DFT results

formula, system, method, remark, lowest segregation energy relative to an interstitial site in bulk Al3Sc (negative = favored) [eV]
interstitial B in the Σ5 (310)[001] symmetric tilt GB of the L1_2 phase Al3Sc, one solute atom per 1.06 nm², DFT (r2SCAN), not checked against measurements, -1.05